Computed values

Compound, Space group, System, Method, Result
tetragonal Ta3Mn intermetallic, P4/mmm, -, PBEsol+DMFT, maximum long-time d-shell magnetic moment in the paramagnetic phase 0.124 μB; instantaneous d-shell moment (maximum over sites) 1.821 μB; QP mass enhancement 1.080
tetragonal lanthanum manganese iron germanide (LaMnFeGe2), I-4m2, -, PBEsol+DMFT, maximum long-time d-shell magnetic moment in the paramagnetic phase 3.233 μB; instantaneous d-shell moment (maximum over sites) 3.463 μB
hexagonal Ti2RhPtGa2 intermetallic, P-6m2, -, PBEsol+DMFT, maximum long-time d-shell magnetic moment in the paramagnetic phase 0.185 μB; instantaneous d-shell moment (maximum over sites) 1.606 μB; QP mass enhancement 1.168
cubic cobalt aluminum silicide (Co4Al3Si), Im-3m, -, PBEsol+DMFT, maximum long-time d-shell magnetic moment in the paramagnetic phase 0.257 μB; instantaneous d-shell moment (maximum over sites) 1.319 μB; QP mass enhancement 1.523
gamma′-trinickel aluminide, -, (110) in-plane biaxial strain of +1.2%, PBEsol+DMFT, maximum long-time d-shell magnetic moment in the paramagnetic phase 0.157 μB; instantaneous d-shell moment (maximum over sites) 1.002 μB; QP mass enhancement 1.680
tetragonal W3Fe5 intermetallic, P4/mmm, pressurized to 4.5 GPa, PBEsol+DMFT, maximum long-time d-shell magnetic moment in the paramagnetic phase 1.456 μB; instantaneous d-shell moment (maximum over sites) 2.142 μB
rhombohedral Mg3TiRh4 intermetallic, R-3m, -, PBEsol+DMFT, maximum long-time d-shell magnetic moment in the paramagnetic phase 0.047 μB; instantaneous d-shell moment (maximum over sites) 1.540 μB; QP mass enhancement 1.107
rhombohedral Y2IrNi3 intermetallic, R-3m, -, PBEsol+DMFT, maximum long-time d-shell magnetic moment in the paramagnetic phase 0.101 μB; instantaneous d-shell moment (maximum over sites) 1.034 μB; QP mass enhancement 1.327